{"compound": "TiAg2Zn4", "space_group": "Cmmm", "method": "r²SCAN", "imaginary part of the interband dielectric function at 3 eV": 16, "imaginary part of the interband dielectric function at 5 eV": 4.6}
{"compound": "Mg2Pd5P", "space_group": "Pbam", "method": "r²SCAN", "volume-normalised absorption cross-section of a small spherical particle in water over 400–700 nm [μm²/μm³]": 18, "volume-normalised absorption cross-section of a small spherical particle in water over 700–1350 nm [μm²/μm³]": 4.9}
{"compound": "CuTeSe2", "space_group": "Cm", "method": "r2SCAN+rVV10", "plasma energy [eV]": 2.90, "Fermi-surface rms average of v_F [×10⁵ m/s]": 5.45, "ρ·λ [×10⁻¹⁶ Ω m²]": 33.4, "plasma frequency along the direction where it is lowest [eV]": 0.92, "ω_p,max [eV]": 4.67, "ρλ along the most favorable axis [×10⁻¹⁶ Ω m²]": 13.1}
{"compound": "La2Cu7In3", "space_group": "P2/m", "method": "r²SCAN", "average La Bader charge [e]": 1.44, "average Cu Bader charge [e]": -0.34, "average In Bader charge [e]": -0.18}